Crystal & Space group & System & Theory & Result \\
\hline
PbSnS2 & - & sheet, -0.75% biaxial strain in its plane & WC & computed lowest direct bandgap 1.400 eV \\
VTiCN & R3m, rhombohedral & [1-100] axis strained uniaxially by +2% & RPBE & density of states within about 0.2 eV of the Fermi energy 0.428 states/eV per atom; ⟨v$_{F}$⟩ 4.290 10⁵ m/s \\